{"formula": "S substituting for Co at the coincidence interface of Si-terminated CoSi2(111) with bcc Ta(110)", "case": "1 solute per 1.22 nm², 5:8 surface unit cell match, twist angle 24.7°, Ta strain 0.5% and -1.5%", "xc": "RPBE", "remark": "not checked against measurements; an idealized interface, with no sites tried inside the Ta; the solute relaxes over 1 Å off that site", "solute segregation energy to the energetically preferred site from a substitutional site in bulk CoSi2 (negative if bound) [eV]": -0.34}
{"formula": "W incorporated on the Si sublattice where Si-terminated CoSi2(111) meets Ru(0001) in a coincidence lattice", "case": "solute on the most open Si site, 0.86 nm² per solute atom, 7:13 surface-cell match, 5.2° rotation, Ru strain 2% and 2%", "xc": "DFT-r2SCAN", "remark": "not checked against measurements; an idealized interface, with no sites tried inside the Ru", "energy change on moving the solute from a substitutional site in bulk CoSi2 to the segregation site [eV]": 0.00}
{"formula": "Sb_Si at the coincidence-site-lattice interface between Si-terminated CoSi2(111) and bilayer graphene", "case": "a single solute atom per 1.10 nm², 3:7 in-plane cell ratio, misoriented by 10.9°, graphene strained 0.1%/0.1%", "xc": "RPBE+D4", "remark": "not checked against measurements; an idealized interface, with no sites tried inside the graphene", "solute segregation energy to the energetically preferred site from a substitutional site in bulk CoSi2 (negative if bound) [eV]": -2.33}
{"formula": "Cu substituting for Si at the symmetric Σ3 [1-10] tilt grain boundary with (112) boundary plane in fluorite CoSi2", "case": "solute at the Si site with the most free volume, 1 atom per 1.04 nm²", "xc": "DFT-r2SCAN", "remark": "not checked against measurements", "energy change on moving the solute from a substitutional site in bulk CoSi2 to the segregation site [eV]": -0.85}